According to DD-PBE0 on HSE06 geometries, Sn on Si's site next to interstitial C in diamond cubic Si (Fd-3m) (charge -1, spin 1/2, about Cs symmetry, nucleus: Sn with 4 Si at 2.55 to 2.63 Å, part of the defect, 3.24 Å from the atom with the most spin) (remark: probably depends on the cell's size) has a Voronoi spin population of the atom of 0.030 electrons.